Computed values

Crystal	Symmetry	System	Theory	Remark	Calculated band gap [eV]
TlSiP	R3m	on the lattice of AlSiP	HSE06	doubtful: a control may not isolate what it is meant to, or may not be quite as described	0.67